According to r2SCAN meta-GGA, Li5NpS6 (space group C2/m) has a V/N of 17.8 A^3/atom.